PET-MAD-S 1.6 (machine-learned potential) run on C₂MoV₂ [R3̄m] finished: elastic tensor component C44 = 126.2 GPa, Poisson's ratio (Voigt–Reuss–Hill average) = 0.232, polycrystalline longitudinal sound velocity = 8.102 km/s, transverse acoustic velocity vT in polycrystalline form = 4.784 km/s, θD from elastic constants = 718.9 K
DFT-PBEsol run on Cl₆K₂S [Fm3̄m] finished: elastic tensor component C44 = 10.78 GPa, Poisson's ratio (Voigt–Reuss–Hill average) = 0.267, polycrystalline longitudinal sound velocity = 3.406 km/s, transverse acoustic velocity vT in polycrystalline form = 1.921 km/s, θD from elastic constants = 217.7 K
PET-OMat-S (machine-learned potential) run on YRu2Sb2 [I4/mmm] finished: elastic tensor component C44 = 20.73 GPa, Poisson's ratio (Voigt–Reuss–Hill average) = 0.377, polycrystalline longitudinal sound velocity = 4.301 km/s, transverse acoustic velocity vT in polycrystalline form = 1.909 km/s, θD from elastic constants = 231.4 K
PET-OMat-S (machine-learned potential) run on As₂CsMg₂Na [P4mm] finished: elastic tensor component C44 = 4.98 GPa, Poisson's ratio (Voigt–Reuss–Hill average) = 0.268, polycrystalline longitudinal sound velocity = 3.221 km/s, transverse acoustic velocity vT in polycrystalline form = 1.814 km/s, θD from elastic constants = 193.8 K
PET-OMAD-S (machine-learned potential) run on GeSiSn₃ [R3m] finished: elastic tensor component C44 = 19.10 GPa, largest normal-mode wavenumber at the simulation cell's Brillouin-zone center = 350.9 1/cm, energy of mixing ΔE_mix (reference states: Sn₃Ge₂ and Sn₃Si₂, both in space group R3m) = 1.792 meV per atom, Poisson's ratio (Voigt–Reuss–Hill average) = 0.301, estimated Vickers hardness (empirical correlation) = 3.400 GPa, polycrystalline longitudinal sound velocity = 3.889 km/s
DFT (LDA) run on IrNbSi [F4̄3m] finished: elastic tensor component C44 = 107.5 GPa, Poisson's ratio (Voigt–Reuss–Hill average) = 0.327, polycrystalline longitudinal sound velocity = 5.781 km/s, transverse acoustic velocity vT in polycrystalline form = 2.929 km/s, θD from elastic constants = 381.9 K
PET-OMat-S+D3(BJ) (machine-learned potential) run on Al₂As₃Ga₄Sb₃ [P3m1] finished: elastic tensor component C44 = 28.51 GPa, Poisson's ratio (Voigt–Reuss–Hill average) = 0.267, estimated Vickers hardness (empirical correlation) = 4.878 GPa, polycrystalline longitudinal sound velocity = 4.527 km/s, transverse acoustic velocity vT in polycrystalline form = 2.552 km/s, θD from elastic constants = 286.2 K
PET-OMAD-S (machine-learned potential) run on LiZnAs [P63mc] finished: elastic tensor component C44 = 35.21 GPa, Poisson's ratio (Voigt–Reuss–Hill average) = 0.265, polycrystalline longitudinal sound velocity = 4.589 km/s, transverse acoustic velocity vT in polycrystalline form = 2.596 km/s, θD from elastic constants = 339.1 K